DFT results

We ran PBEsol on Ca/Si co-doped rocksalt AlN with 16.7% Ca and 16.7% Si on the cation sites (fully relaxed Al32Ca8Si8N48 supercell, one special quasi-random structure) (remark: the same calculation in HSE06 missed its lab check) and found that its theoretical band-gap energy (counting any defect levels) is 2.65 eV. When an adlayer of MoCp on Mo(111) (1.55 nm² cell) is calculated with optB88-vdW//rev-vdW-DF2 (remark: not checked against measurements; at best metastable in rev-vdW-DF2; a forced packing, past saturation; lies above a mixture of thinner and denser layers in rev-vdW-DF2), the mean energy of formation per adsorbate from Mo(s), CH4(g) and H2(g) at 5.2 per nm² is 5.36 eV. We ran harmonic transition-state theory on optB88-vdW//rev-vdW-DF2 on *CHC + *O → *C2 + *OH on Cu(111) (remark: the same calculation in rev-vdW-DF2 missed its lab check on barriers) and found that its 200 °C forward rate constant per site at unit coverages, log10(k/s⁻¹) is 4.9, its 300 °C forward rate constant per site at unit coverages, log10(k/s⁻¹) is 6.4, its 400 °C forward rate constant per site at unit coverages, log10(k/s⁻¹) is 7.4 and its log10 of the reverse rate coefficient in s⁻¹ per surface site at 300 °C, for unit coverages of the reacting species is 6.3. We ran BEEF-vdW on rescaled rev-vdW-DF2 geometries on one Ru atom filling a single Ni vacancy 0.7 Å beneath the Si-terminated (111) facet of NiSi2 (remark: the same calculation in rev-vdW-DF2 missed its lab check on pure metals) and found that its substitution energy of Ru for Ni relative to solid Ru and ferromagnetic bulk Ni is -0.14 eV and its segregation energy relative to the equivalent site 3.8 Å below the surface (negative if this site is favored) is 0.22 eV. When the band of the symmetric Mo-O stretch of O bonded to Mo and Ru (one mode per cell) at the reacting site after the step MoO2Cl2 → MoO2Cl* + Cl* on bare Ru(0001) (1.0 nm² cell) is calculated with r²SCAN+rVV10 (remark: the product may have lower forms), the bond length averaged over the stretching bonds is 1.778 Å and the axial component of the bond's Cartesian interatomic force constant is 28.6 eV/Å². When an O atom (bonded to 1 In, 1 Ga and 1 Zn; 3.97 Å from the defect) at an O vacancy holding one H (charge -1; as H on metal; the missing O was bonded to 2 In and 1 Zn; nearest metals In at 1.8 Å, In at 1.8 Å, Zn at 2.0 Å, Ga at 3.0 Å and Ga at 3.4 Å) in amorphous InGaZnO4 (cooled at 3 K/ps) is calculated with HSE06 on r²SCAN geometries (remark: such values missed their lab check; a learned potential made the glass; metals trap two of the electrons, and in HSE06 such forms are almost never as stable as charge +1), the ¹⁷O NMR quadrupolar coupling parameter C_Q is 4.98 MHz. We ran HSE06-D3(BJ)//r²SCAN+rVV10 on the etch step (*O)3Sn(OH) + HF(g) + H2O(g) → (*O)3SnF + H2O(g) + H2O(g) (HF replacing OH, with H2O as the proton's relay; Sn in place of the reacting Si atom) on α-cristobalite SiO2(101) with 4.9 single silanols per nm² (1.63 nm² cell) (remark: r2SCAN+rVV10 missed its lab check on barriers; a barrierless path may exist; a higher saddle may lie on the way; the saddle covers only a later part of the step) and found that its TS energy relative to isolated reactants is -1.27 eV. When the elementary step SiCl* → Cl* + Si* on the Si-terminated TaSi2(10-12) slab is calculated with RPBE//rev-vdW-DF2 (remark: not checked against measurements), the ΔEr (each adsorbed species calculated separately) is 0.01 eV. We ran PBE0-D3(BJ) on the gas-phase reaction Ag(acac) → Ag + acac (acac: acetylacetonato) and found that its length of the Ag-O bond to the dissociating ligand before dissociation is 2.173 Å, its total Mayer-Wiberg bond order to the leaving ligand is 0.49, its total Bader charge of the departing ligand in the reactant complex is -0.70 e and its De (frozen fragment geometries) is 285 kJ mol⁻¹. We ran ωB97M-V//ωB97X-D3(BJ) on gaseous FeF(CO)2 (name: dicarbonylfluoroiron) (remark: spin-contaminated) and found that its carbon 2p content of the orbital containing the added electron in the relaxed negative ion is 37 %, its iron 3d content of the orbital containing the added electron in the relaxed negative ion is 37 %, its oxygen 2p content of the orbital containing the added electron in the relaxed negative ion is 20 %, its added-electron orbital character not attributable to occupied free-atom shells (geometry-optimized anion) is 5 % and its √⟨r²⟩ of the excess-electron orbital at the anion's equilibrium structure is 1.7 Å. We ran PBEsol on HSE06+D3(BJ) geometries on the model's 25 O atoms bonded to four Hf in the amorphous HfO2 in a stack of amorphous HfO2 on single-layer MoS2 (remark: atoms' shifts narrowly missed their lab check; one small model of the interface) and found that its mean O 1s chemical shift (initial state) from the average binding energy in the bulk-like region of the amorphous HfO2 is 0.13 eV, its minimum O 1s binding-energy shift in the initial-state approximation, referenced to the mean line inside the amorphous HfO2 layer is -0.24 eV and its O 1s ΔBE_max (initial state, vs. a-HfO2 interior mean) is 0.57 eV. When the gas-phase reaction [ZnMe(OiPr)]2 → 2 ZnMe(OiPr) is calculated with ωB97M(2)//PBE0-D3(BJ) (remark: not checked against measurements), the Δ_dissH(298 K) is 156.9 kJ mol⁻¹. When Au adatom on a free-standing GaSe monolayer containing a single top-layer Se vacancy is calculated with HSE06+rVV10 on r²SCAN+rVV10 geometries (remark: not checked against measurements; the highest hop lies on one face, not in the crossing), the crossing barrier from the upper face to the lower face, with the landed adatom as initial state is 2.76 eV and the out-of-plane diffusion barrier across the sheet from the bottom side, from the landing site is 0.19 eV. When a 5-atom Ti cluster on monolayer 1T-HfS2 (unreacted with the surface) is calculated with r²SCAN+rVV10 (remark: this method missed its lab check), the energy of the heaped or upright form less the flat-lying form is 0.19 eV. We ran LAK ΔSCF on r²SCAN geometries on an In atom (neighbours O at 2.05, 2.09, 2.09 and 2.11 Å; nearest metal Zn at 3.14 Å; 2.36 Å from the defect) at an O vacancy (charge +2; the missing O was bonded to 2 In and 2 Zn; nearest metals Zn at 2.1 Å, In at 2.4 Å, In at 2.5 Å, Zn at 2.5 Å and In at 3.2 Å) in amorphous indium gallium zinc oxide with an atomic ratio of In:Ga:Zn = 3:1:2 (remark: not checked against measurements; a learned potential made the glass; without the cell's charged background, about 0.2 eV higher per unit of positive charge) and found that its In 3d core-level binding energy shift relative to the In average in the defect-free film is 0.57 eV. We ran r²SCAN+rVV10 on EtSH adsorbed on hydroxylated α-Al2O3(0001), with 15.3 bridging OH per nm² (associative (non-dissociative) adsorption at 0.73 nm⁻²) (remark: not checked against measurements) and found that its ΔE_ads (negative means binding) is -0.58 eV. We ran ωB97M-V//ωB97X-D3(BJ) on the product complex of the gas-phase protolysis Nb((CH3)3CN)(N(CH3)2)3 + HCl → Nb((CH3)3CN)(N(CH3)2)2Cl + HN(CH3)2 (S = 0) (remark: not checked against measurements) and found that its enthalpy minus the summed enthalpies of the isolated reactants, all at 298 K is -156.5 kJ mol⁻¹. When a C atom (bonded to 3 H and C; one of 9 alike) of gaseous tris(tert-butyl)aluminium (Al(tBu)3) (gas phase, single molecule) is calculated with PBEsol ΔSCF on r²SCAN+rVV10 geometries (remark: its lab check passed, but lacked some of these elements), the C 1s core-electron binding energy (CEBE) relative to vacuum after calibration to a single measured line is 290.07 eV and the C 1s binding energy shift relative to C bonded to 4 H in gas-phase CH4 is -0.77 eV. We ran r2SCAN on a self-supporting film (orientation (001), thickness 1.77 nm) of NbAs in No. 109 (12 atomic planes, asymmetric terminations, upper face ending in Nb and carrying ordered N adatoms at a coverage of 8.3 nm⁻², 300 K, in-plane transport along the less conducting <100> axis, site-projected within atomic spheres) and found that its relative contribution of atomic layer 6 from the top (arsenic) to the ballistic conductance is 2.2 %, its relative contribution of atomic layer 7 from the top (niobium) to the ballistic conductance is 13.0 %, its relative contribution of atomic layer 8 from the top (arsenic) to the ballistic conductance is 1.4 %, its relative contribution of atomic layer 9 from the top (niobium) to the ballistic conductance is 9.4 %, its relative contribution of atomic layer 10 from the top (arsenic) to the ballistic conductance is 2.0 % and its relative contribution of atomic layer 11 from the top (niobium) to the ballistic conductance is 11.2 %. When a free-standing HfO2 slab (parent phase: non-polar orthorhombic Pbcn, orientation: (100), cation layers: 6) (indexing cell 4.9 Å × 5.7 Å × 5.2 Å, HF uptake of 1 per 30 Å² per side) is calculated with one-shot HSE06 on r²SCAN+rVV10 orbitals and geometries (remark: not checked against measurements; sensitive to the arrangement of H; the k-mesh can miss a band edge), the EA (bulk band edge, mean of both faces) is 2.52 eV. When the reaction Al(CH2CHCH2)(C2H5)2* → Al(C2H5)2* + CH2CHCH2* on Al/Ir-terminated IrAl(110) is calculated with RPBE//rev-vdW-DF2 (remark: this method puts whole depositions too far uphill), the ΔEr (each adsorbed species calculated separately) is -0.62 eV. We ran r²SCAN-D4//ωB97X-D3(BJ) on the gas-phase dissociative electron attachment e⁻ + Hf(OiPr) → Hf + OiPr⁻ (remark: not checked against measurements; an atom's spin-orbit lowering may be too small) and found that its minimum energy thermochemically required for the reaction at 0 K is 3.55 eV. We ran PBEsol on the densely packed, square-faceted A step on the (111) facet of CoSi2 (fluorite structure, unreconstructed, terrace ending in a whole Si-Co-Si layer, one layer high, from the vicinal (335) surface with terraces 11.9 Å wide, second lowest-energy edge termination in PBEsol at midway chemical potentials, whose least coordinated atom is Si with 5 neighbours, stoichiometric, for the Si atom with 9 neighbours within 2.76 Å) and found that its atomic shift from the bulk-truncated position perpendicular to the vicinal plane (positive toward the vacuum) is -0.01 Å and its mean signed deviation of bond lengths from their bulk values is -0.8 %. When the (012) surface of Ni2Si in Pnma (outer planes as cut: Ni/Ni/Si/Si at depths of 0.0/0.1/0.3/0.5 Å, axes: 5.0 × 3.7 × 7.0 Å) is calculated with r²SCAN+rVV10//rev-vdW-DF2 (remark: not checked against measurements), the surface energy σ is 2.51 J/m². When N2H4 on an initially clean (110) surface of NiAl (associative (non-dissociative) adsorption at 1.08 nm⁻²) is calculated with RPBE, the min. d(N–Al), adsorbate N to surface Al is 2.13 Å. When H2O on fluorinated rutile GeO2(110) (5.6 terminal F and 5.6 bridging F per nm²) (associative (non-dissociative) adsorption at 0.93 nm⁻²) is calculated with r²SCAN+rVV10, the deformation energy of the substrate is 0.02 eV, the ΔE_def of the adsorbate is 0.00 eV, the interaction energy (E_int) of the distorted fragments, adsorbate and surface is -0.37 eV, the ΔEc,nl on adsorption (nonlocal dispersion term) is -0.10 eV, the ZPE change on adsorption is 0.07 eV and the harmonic wavenumber of the highest-frequency adsorbate mode is 3875 cm^-1. We ran r2SCAN on F substituting for O in a Ti3AlC(001)/monoclinic HfO2(001)/Ti3AlC(001) stack (site coordinated to 2 Hf and 1 Ti, 2.7 Å from the electrode's surface plane at interface 1, 7.5×10¹³ cm⁻²) (remark: one site in one model; the defect moves or rebonds away from this site; not checked against measurements) and found that its E_f at the electrode's EF (F2 and O2 molecule references) is 0.70 eV. When Au migration by the interstitial mechanism in zinc-blende SiGe in F-43m (an ordered alloy, path: the lowest for long-range travel, charge -1) is calculated with PBEsol (remark: a rival form or path lies close; not checked against measurements), the migration volume (positive if pressure raises the barrier) is 0.2 Å^3, the dE_m/dε for in-plane biaxial strain, (001) plane (ε > 0 in tension) is -1 meV/%, the lower limit over orientations of the slope of hopping barrier versus tensile strain, uniaxial loading along [110] is -56 meV/% and the (∂Em/∂ε)_max over orientations, uniaxial stress along [110], tension positive is 55 meV/%. When a surface Al atom (bonded to 6 Ru and 3 Al, and to C and Co of the adsorbate; 0.1 Å below the adsorbate-free surface's top heavy atom) beside intact adsorbed dicobalt hexacarbonyl tert-butylacetylene on pristine RuAl (110) facet (adsorption density 1.00 nm⁻²) is calculated with r²SCAN on r²SCAN+rVV10 geometries (remark: at best metastable, as a reacted form is lower), the atoms-in-molecules (AIM) charge on Al in the ground state is 1.94 e and the final-state Bader charge of Al, including the core-hole charge is 0.59 e. We ran a collision-limit estimate on PBE0-D3(BJ) on the gas-phase reaction BH2(NHMe) → BH2 + NHMe (remark: not checked against measurements) and found that its log10 k∞ (s⁻¹), upper bound, 200 °C is -43.1, its log10 k∞ (s⁻¹), upper bound, 300 °C is -32.2 and its log10 k∞ (s⁻¹), upper bound, 400 °C is -24.6. We ran rev-vdW-DF2 with HSE06 band edges on a C substitutional on F (C_F) in α-AlF3 in No. 167 (using elemental reference phases for the atomic chemical potentials) (remark: not checked against measurements) and found that its defect formation energy with EF halfway between the VBM and CBM is 10.90 eV and its equilibrium charge state for a mid-gap Fermi level is 0.00 e. When AlH2(N(CH3)2) adsorbed on Al-terminated θ-CuAl2(001) is calculated with rev-vdW-DF2 (remark: some starts fell apart, so it may be short-lived), the ZPE change on adsorption is 0.05 eV, the adsorbate-induced work function change, one adsorbate per 1.46 nm² is -0.22 eV and the highest adsorbate normal-mode frequency (harmonic approximation) is 3000 cm^-1.